DFT results

| Crystal | Symmetry | Theory | Remark | Mixing energy relative to BaSrBi6 and BaSrSb6 in the P4/mmm structure [meV per atom] |
|---|---|---|---|---|
| BiSrBaSb5 | P4/mmm | LDA (VWN) | doubtful: it includes the strain energy of another functional's geometry | 0.449 |
| Bi5SrBaSb | P4/mmm | MACE-MPA-0 (machine-learned potential) | doubtful: the cell and its end members may not have kept one structure | -1.973 |